Calculated properties

compound	symmetry	system	method	remark	result
bare GaAs(110)	-	Al atom (bonded to 3 C, and to As of the surface) of intact adsorbed AlEt3, coverage 0.74 per nm²	r2SCAN on r2SCAN+rVV10 geometries	partly dissociated, with a bond stretched by over 18%	Al Bader charge (ground state) 2.20 e; Q_Bader of Al (final state, incl. core-hole charge) 1.88 e; screening electrons gained by the adsorbate with the core hole (Bader count, which overstates charge transfer) 0.64
amorphous Al2O3 surface at a coverage of 7.2 F atoms per nm²	-	surface Al atom (bonded to 4 O and F, and to O of the adsorbate; 1.8 Å below the adsorbate-free surface's top heavy atom) beside intact adsorbed RuO4, coverage = 0.90/nm2	r2SCAN on r2SCAN+rVV10 geometries	one small patch, and a learned potential made the glass; the surface is metastable, as it has a lower form	Al Bader charge (ground state) 2.53 e; Q_Bader of Al (final state, incl. core-hole charge) 2.99 e
monoclinic HfO2(001) between TaN(001) electrodes	-	added Al atom (bonded to 1 O at 1.81 Å and 3 N at 1.84 to 1.93 Å; 0.3 Å outside the electrode's outer plane) at Al on Ta's site (0.3 Å outside the electrode's outer plane) in a stack	DFT-r2SCAN	one small model of the interface; the stack has a lower, rebuilt form; includes a wider rearrangement of the stack	Al Bader charge (ground state) 2.48 e
AlAs	-	Te_As defect, charge state +1	DFT-r2SCAN	-	Al Bader charge averaged over 4 atoms located 2.7 Å from the center of the defect 1.97 e; As Bader charge averaged over 12 atoms located 4.1 Å from the center of the defect -1.99 e
Si(100)-(2×1) with the dangling bond of every dimer atom saturated by one F	-	Al atom (bonded to 2 C and Cl, and to F of the surface) of intact adsorbed AlMe2Cl, coverage = 0.85/nm2	r2SCAN on r2SCAN+rVV10 geometries	at best metastable, as a reacted form is lower	Al Bader charge (ground state) 2.32 e; Q_Bader of Al (final state, incl. core-hole charge) 2.42 e; screening electrons gained by the adsorbate with the core hole (Bader count, which overstates charge transfer) 0.15
4H-SiC	P63mc	Al_Si-B_C complex, 4H polytype, charge 0, on the C site with 4 Si at 1.89 Å and the Si site with 4 C at 1.89 to 1.90 Å, atom: Al with 3 C at 1.94 Å and 1 B at 2.30 Å, part of the defect	DFT-r2SCAN	-	net Bader charge on Al in the ground state 2.22 e
α-cristobalite SiO2(101) slab with single (Q3) silanols at a coverage of 4.9 nm⁻²	-	Al atom (bonded to 2 C and 2 Cl) of intact adsorbed [AlMe2Cl]2, coverage = 0.61/nm2	r2SCAN on r2SCAN+rVV10 geometries	partly dissociated, with a bond stretched by over 18%	Al Bader charge (ground state) 2.30 e; Q_Bader of Al (final state, incl. core-hole charge) 2.36 e; screening electrons gained by the adsorbate with the core hole (Bader count, which overstates charge transfer) 0.08
clean AlN(10-10) slab	-	surface Al atom (bonded to 3 N, and to Cl of the adsorbate; level with the adsorbate-free surface's top heavy atom; Al-N 1.84 to 1.95 Å, Al-adsorbate Cl 2.20 Å; one of 2 alike) beside intact adsorbed TaCl5, coverage = 1.08/nm2	r2SCAN on r2SCAN+rVV10 geometries	partly dissociated, with a bond stretched by over 18%; at best metastable, as a reacted form is lower	Al Bader charge (ground state) 2.40 e; Q_Bader of Al (final state, incl. core-hole charge) 2.63 e
OH-terminated amorphous HfO2 (6.7 OH nm⁻²)	-	Al atom (in AlCl2; bonded to 2 Cl, and to 2 O of the surface) of the adsorbed product of the step O-H* + AlCl3 → O-AlCl2* + HCl, coverage = 0.84/nm2	r2SCAN on r2SCAN+rVV10 geometries	one small patch, and a learned potential made the glass; the product may have lower forms	Al Bader charge (ground state) 2.44 e; Q_Bader of Al (final state, incl. core-hole charge) 2.76 e; screening electrons gained by the adsorbate with the core hole (Bader count, which overstates charge transfer) 0.29
adsorbate-free Al(111)	-	surface Al atom (bonded to 6 Al, and to N of the adsorbate; 0.7 Å above the adsorbate-free surface's top heavy atom) beside the adsorbed product of the step SiH3(NiPr2) → SiH3* + NiPr2*, coverage = 0.91/nm2	r2SCAN on r2SCAN+rVV10 geometries	the product may have lower forms	Al Bader charge (ground state) 1.00 e; Q_Bader of Al (final state, incl. core-hole charge) -0.02 e
a-Al2O3 between molybdenum (110) contacts	-	Al atom (bonded to 3 O at 1.81 to 1.83 Å and 1 Mo at 2.70 Å; 2.3 Å into the amorphous Al2O3 from the electrode's outer plane) in a stack	DFT-r2SCAN	one small model of the interface; the stack has a lower, rebuilt form	Al Bader charge (ground state) 2.04 e; screening charge (electrons gained) on the core-hole atom in bands within roughly 1 eV of EF 0.04
amorphous Si2N2O surface with NH2, OH and NH densities of 1.7, 3.4 and 3.4 nm⁻², respectively	-	Al atom (bonded to 2 C and Cl, and to O of the surface) of intact adsorbed AlMe2Cl, coverage = 0.85/nm2	r2SCAN on r2SCAN+rVV10 geometries	one small patch, and a learned potential made the glass; the surface is metastable, as it has a lower form	Al Bader charge (ground state) 2.34 e; Q_Bader of Al (final state, incl. core-hole charge) 2.48 e; screening electrons gained by the adsorbate with the core hole (Bader count, which overstates charge transfer) 0.15
Mo3Si	Pm-3n	Al migration by the interstitial mechanism	DFT-r2SCAN	-	Bader charge on Al at the saddle point 1.63 e; magnetic moment of Al at the transition state 0 Bohr magnetons; transition-state relaxation volume 22.1 Å^3; minimum Al-Si distance at the transition state 2.15 Å; minimum Al-Mo distance at the transition state 2.31 Å
clean cubic TaN(100) in a distorted geometry	-	Al atom (bonded to O and 2 C, and to N of the surface) of intact adsorbed AlMe2(OiPr), coverage = 0.65/nm2	r2SCAN on r2SCAN+rVV10 geometries	the thin slab distorts; the surface is metastable, as it has a lower form	Al Bader charge (ground state) 2.36 e; Q_Bader of Al (final state, incl. core-hole charge) 2.53 e; screening electrons gained by the adsorbate with the core hole (Bader count, which overstates charge transfer) 0.47